First-principles data

Compound & System & Theory & Remark & Overall reaction energy per removed atom [eV] \\
\hline
HfF4(100) & reaction Hf* + 4 F* + Zn(C2H5)2(g) → Hf vacancy + HfF3(C2H5)(g) + ZnF(C2H5)(g) at a top Hf atom (originally bonded to 6 F), in-plane supercell area: 1.52 nm2 & RPBE//r2SCAN+rVV10 & r2SCAN+rVV10 missed its lab check on which materials etch & 1.84 \\